Calculated properties

Formula, Space group, Case, Method, Remark, Result
Hf3SiC, Cmcm, "-2.4% biaxial strain in the (001) plane, other dimensions held", BLYP, -, DOS within ~0.2 eV of EF 0.542 states/eV per atom
SnPt₄S₁₀, "C2/m, no. 12", -, LDA, -, calculated energy band gap 0.79 eV
Si, "Pm3̄m, no. 221", "+2.25% biaxial strain in (001), no Poisson relaxation", r2SCAN, "doubtful: the k-mesh, or the interpolation on it, may be too coarse", strain energy 13.97 meV/atom; average in-plane stress (σxx + σyy)/2 (tensile > 0) 5.523 GPa
ordered Sn₀.₅Si₂.₅N₄, "Pm, no. 6", under +6.75% shear between [010] and [001], GFN1-xTB (tight binding), -, calculated energy band gap 1.61 eV
UAl₂, "Fd3̄m, no. 227", "+3% [001] uniaxial strain, lateral dimensions fixed", r2SCAN, -, magnetic moment 1.01 μ_B/atom
Sr₂IrInO₆, "C2/m, no. 12", -, MACE-MPA-0 (machine-learned potential), -, isotropic shear modulus μ (Hill approximation) 42.53 GPa; Young's modulus E in the Hill approximation 115.4 GPa; Poisson's ratio (Voigt–Reuss–Hill average) 0.357; vL (polycrystal) 5.197 km s⁻¹; polycrystalline transverse sound velocity 2.453 km s⁻¹; Debye temperature ΘD from the average sound velocity 344.4 K
Zr3Ir2Si4, C2/m, -, r2SCAN, -, volume 16.5 A^3/atom
Mn₂Co₃Ni₅, "P4/mmm, no. 123", -, PBEsol, -, volume 10.5 A^3/atom
Y₂Ni₄AlSi₃, "P4̄m2, no. 115", -, r2SCAN, -, DOS within ~0.2 eV of EF 0.507 states/eV per atom
ordered HfTiHgAl₀.₅Ga₀.₅, "Pmm2, no. 25", -, r2SCAN, -, D_calc 10.84 g/cc; mean nearest-neighbour distance 2.846 Å; cell length a 2.972 Å; b-axis length 11.81 Å; unit-cell edge length c 8.297 Å; mean distance d_avg of the 12 nearest atoms from the Hg site 3.019 Å
NbCo₆Ti₅, "Cmmm, no. 65", -, PBEsol, -, volume 12.9 A^3/atom
MoIr2, P6/mmm, -, TPSS, doubtful: it includes the strain energy of another functional's geometry, heat of formation -0.07 eV/atom
ordered MnIr₂Ga₀.₅Al₀.₅, "P4/mmm, no. 123", -, LDA, -, magnetic moment 1.00 μ_B/atom
ordered Mg₀.₂₅Hg₀.₅Zn₀.₂₅Te, "Pmm2, no. 25", -, PBEsol, -, electron effective mass 0.04 mₑ
Sn2As3O10, Cm, -, LDA, -, calculated energy band gap 0.00 eV
SbSe2, C2/m, -, LDA, doubtful: it includes the strain energy of another functional's geometry, heat of formation -0.18 eV/atom
SrCaCo2In8, Pmm2, -, optB88-vdW, -, DOS within ~0.4 eV of EF 0.442 states/eV per atom
Cd2PbSiSb4, I-42m, -, PET-OMat-S (machine-learned potential), -, isotropic shear modulus μ (Hill approximation) 13.35 GPa; Young's modulus E in the Hill approximation 35.73 GPa; stiffness matrix element C11 49.67 GPa; stiffness matrix element C12 30.24 GPa; stiffness matrix element C13 31.17 GPa; stiffness matrix element C33 46.47 GPa
Mn₂CrSnS₆, "R3, no. 146", -, r2SCAN, -, magnetic moment 1.20 μ_B/atom
Ag8In3Sb, R3m, -, r2SCAN, -, volume 20.2 A^3/atom
La3RhCd3Sn2, P-62m, -, PET-MAD-S 1.6 (machine-learned potential), -, heat of formation -0.70 eV/atom
TiMnV₄Mo₂, "Pmmn, no. 59", -1.6% (001) biaxial strain, PBEsol, -, volume 13.4 A^3/atom
C₇H₉N, "Fdd2, no. 43", -, r2SCAN+D3(BJ), doubtful, electron effective mass 2.71 mₑ
PbH₃F, "Pnma, no. 62", -, rVV10, -, electron effective mass 0.47 mₑ